Task: estimate the DFT-LDA result for MnCoHfSi$_2$ (manganese cobalt hafnium silicide) (I-4m2).
Answer: single-crystal elastic constant C33 307.7 GPa, single-crystal elastic constant C44 101.8 GPa, Hill-averaged Poisson ratio 0.316, longitudinal acoustic velocity (polycrystalline average) 6.070 km s⁻¹, transverse elastic wave velocity in the polycrystal 3.148 km s⁻¹ and elastic Debye temperature θ$_D$ 445.5 K

Q: What does r²SCAN give for CoRhNi4Zn2C2 (I4/mmm)?
A: The single-crystal elastic constant C33 is 450.1 GPa, the single-crystal elastic constant C44 is 68.47 GPa, the Hill-averaged Poisson ratio is 0.332, the longitudinal acoustic velocity (polycrystalline average) is 6.275 km s⁻¹, the transverse elastic wave velocity in the polycrystal is 3.146 km s⁻¹ and the elastic Debye temperature θ$_D$ is 475.9 K.

Task: estimate the r²SCAN result for AgAl$_2$S$_4$ (silver aluminum sulfide) (P-42m).
Answer: single-crystal elastic constant C33 62.03 GPa, single-crystal elastic constant C44 16.26 GPa and Hill-averaged Poisson ratio 0.348

Q: What does HSE give for Sc$_6$C (scandium carbide) (P-31m)?
A: The single-crystal elastic constant C33 is 146.5 GPa, the single-crystal elastic constant C44 is 16.69 GPa, the Hill-averaged Poisson ratio is 0.290, the longitudinal acoustic velocity (polycrystalline average) is 5.780 km s⁻¹, the transverse elastic wave velocity in the polycrystal is 3.143 km s⁻¹ and the elastic Debye temperature θ$_D$ is 370.4 K.

Task: estimate the GGA-PBEsol result for Ag6ZnGa (P4/mmm).
Answer: single-crystal elastic constant C33 125.3 GPa, single-crystal elastic constant C44 53.05 GPa, Hill-averaged Poisson ratio 0.392, longitudinal acoustic velocity (polycrystalline average) 3.860 km s⁻¹, transverse elastic wave velocity in the polycrystal 1.624 km s⁻¹ and elastic Debye temperature θ$_D$ 216.2 K

Q: What does HSE give for Cs$_2$Ca$_2$PAs (P4mm) (lattice fixed to that of Cs$_2$Sr$_2$PAs)?
A: The single-crystal elastic constant C33 is 19.87 GPa, the single-crystal elastic constant C44 is 5.10 GPa, the Hill-averaged Poisson ratio is 0.215, the longitudinal acoustic velocity (polycrystalline average) is 2.875 km s⁻¹, the transverse elastic wave velocity in the polycrystal is 1.733 km s⁻¹ and the elastic Debye temperature θ$_D$ is 166.3 K.

Q: What does r²SCAN give for the Ti-Mo compound Ti$_3$Mo$_5$ (P4/mmm)?
A: The single-crystal elastic constant C33 is 301.1 GPa, the single-crystal elastic constant C44 is 36.61 GPa, the Hill-averaged Poisson ratio is 0.369, the longitudinal acoustic velocity (polycrystalline average) is 5.717 km s⁻¹, the transverse elastic wave velocity in the polycrystal is 2.606 km s⁻¹ and the elastic Debye temperature θ$_D$ is 349.3 K.

Task: estimate the rVV10 result for Y$_2$OS$_2$ (P4/nmm) (lattice fixed to that of Bi$_2$OS$_2$).
Answer: single-crystal elastic constant C33 97.03 GPa, single-crystal elastic constant C44 3.77 GPa and Hill-averaged Poisson ratio 0.349

Q: What does GGA-PBEsol give for ZrV$_2$N (zirconium vanadium nitride) (P4/nmm)?
A: The single-crystal elastic constant C33 is 366.3 GPa, the single-crystal elastic constant C44 is 32.26 GPa and the Hill-averaged Poisson ratio is 0.350.

Task: estimate the r²SCAN+rVV10 result for Nb$_2$Sn$_2$S$_7$Se (P3m1).
Answer: single-crystal elastic constant C33 36.15 GPa, single-crystal elastic constant C44 11.41 GPa and Hill-averaged Poisson ratio 0.232

Q: What does BEEF-vdW give for Hf$_2$Zr$_2$O (hafnium zirconium oxide) (P4/mmm)?
A: The single-crystal elastic constant C33 is 202.4 GPa, the single-crystal elastic constant C44 is 87.71 GPa, the Hill-averaged Poisson ratio is 0.272, the longitudinal acoustic velocity (polycrystalline average) is 4.818 km s⁻¹, the transverse elastic wave velocity in the polycrystal is 2.697 km s⁻¹ and the elastic Debye temperature θ$_D$ is 336.7 K.

Task: estimate the r²SCAN result for FrKNaP (P-3m1).
Answer: single-crystal elastic constant C33 5.29 GPa and single-crystal elastic constant C44 4.17 GPa

Task: estimate the r²SCAN+rVV10 result for SrH$_2$S$_2$ (P-3m1).
Answer: single-crystal elastic constant C33 20.20 GPa, single-crystal elastic constant C44 7.75 GPa and Hill-averaged Poisson ratio 0.304

Q: What does vdW-DF-C09 give for LiSr2AgO4 (P4/mmm)?
A: The single-crystal elastic constant C33 is 170.3 GPa, the single-crystal elastic constant C44 is 44.32 GPa, the Hill-averaged Poisson ratio is 0.259, the longitudinal acoustic velocity (polycrystalline average) is 5.652 km s⁻¹, the transverse elastic wave velocity in the polycrystal is 3.225 km s⁻¹ and the elastic Debye temperature θ$_D$ is 445.0 K.

Task: estimate the r²SCAN+rVV10 result for HgSiS (P3m1).
Answer: single-crystal elastic constant C33 31.35 GPa, single-crystal elastic constant C44 1.20 GPa and Hill-averaged Poisson ratio 0.336

Task: estimate the HSE result for La$_3$CuN$_3$ (lanthanum copper nitride) (P4/mmm).
Answer: single-crystal elastic constant C33 269.2 GPa, single-crystal elastic constant C44 51.82 GPa, Hill-averaged Poisson ratio 0.269, longitudinal acoustic velocity (polycrystalline average) 5.467 km s⁻¹, transverse elastic wave velocity in the polycrystal 3.073 km s⁻¹ and elastic Debye temperature θ$_D$ 391.1 K

Task: estimate the r²SCAN result for the Sc-Hf-Ag compound Sc$_5$HfAg$_4$ (P4/mmm).
Answer: single-crystal elastic constant C33 115.3 GPa, single-crystal elastic constant C44 50.92 GPa, Hill-averaged Poisson ratio 0.309, longitudinal acoustic velocity (polycrystalline average) 4.500 km s⁻¹, transverse elastic wave velocity in the polycrystal 2.364 km s⁻¹ and elastic Debye temperature θ$_D$ 287.2 K

Task: estimate the rVV10 result for TiSnTaSe$_6$ (titanium tin tantalum selenide) (P3m1).
Answer: single-crystal elastic constant C33 45.04 GPa, single-crystal elastic constant C44 10.43 GPa and Hill-averaged Poisson ratio 0.266

Q: What does GGA-PBEsol give for the Ta-Nb compound Ta$_4$Nb$_3$ (P6/mmm) (lattice fixed to that of Ta$_4$V$_3$)?
A: The single-crystal elastic constant C33 is 513.1 GPa, the single-crystal elastic constant C44 is 56.99 GPa, the Hill-averaged Poisson ratio is 0.373, the longitudinal acoustic velocity (polycrystalline average) is 5.334 km s⁻¹, the transverse elastic wave velocity in the polycrystal is 2.397 km s⁻¹ and the elastic Debye temperature θ$_D$ is 320.6 K.

Q: What does GGA-PBEsol give for Ni12AlSi3 (P4/mmm)?
A: The single-crystal elastic constant C33 is 333.2 GPa, the single-crystal elastic constant C44 is 146.5 GPa, the Hill-averaged Poisson ratio is 0.289, the longitudinal acoustic velocity (polycrystalline average) is 6.877 km s⁻¹, the transverse elastic wave velocity in the polycrystal is 3.744 km s⁻¹ and the elastic Debye temperature θ$_D$ is 567.9 K.

Q: What does r²SCAN give for Ca$_7$Sb$_3$O$_2$ (I4/mmm) (lattice fixed to that of Ca$_7$Bi$_3$O$_2$)?
A: The single-crystal elastic constant C33 is 45.61 GPa, the single-crystal elastic constant C44 is 33.45 GPa, the Hill-averaged Poisson ratio is 0.237, the longitudinal acoustic velocity (polycrystalline average) is 4.676 km s⁻¹, the transverse elastic wave velocity in the polycrystal is 2.744 km s⁻¹ and the elastic Debye temperature θ$_D$ is 309.0 K.

Q: What does GAM give for GdOH (R-3m)?
A: The single-crystal elastic constant C33 is 141.0 GPa, the single-crystal elastic constant C44 is 52.07 GPa, the largest atomic spin magnetic moment is 6.743 μB, the Hill-averaged Poisson ratio is 0.266, the longitudinal acoustic velocity (polycrystalline average) is 4.845 km s⁻¹ and the transverse elastic wave velocity in the polycrystal is 2.737 km s⁻¹.

Task: estimate the GGA-PBEsol result for the Pd-Au-Ni-Sn compound Pd$_2$AuNiSn$_4$ (P-3m1).
Answer: single-crystal elastic constant C33 141.4 GPa, single-crystal elastic constant C44 61.75 GPa, Hill-averaged Poisson ratio 0.383, longitudinal acoustic velocity (polycrystalline average) 3.935 km s⁻¹, transverse elastic wave velocity in the polycrystal 1.714 km s⁻¹ and elastic Debye temperature θ$_D$ 213.9 K

Q: What does rVV10 give for CSe$_2$ (P4$_2$/mnm)?
A: The single-crystal elastic constant C33 is 10.90 GPa, the single-crystal elastic constant C44 is 3.19 GPa and the Hill-averaged Poisson ratio is 0.380.